Computed values

compound & space group & functional & remark & enthalpy of mixing ΔH_mix from the F-43m end members HfTiNi₄ and HfTiW₄ [meV/atom] \\
\hline
orthorhombic HfTiNi₂W₂ & Imm2 & PET-OMat-S (machine-learned potential) & doubtful: the cell and its end members may not have kept one structure & 138.8 \\
rhombohedral HfTiNi₃W & R3m & LDA & doubtful: it includes the strain energy of another functional's geometry & 99.53 \\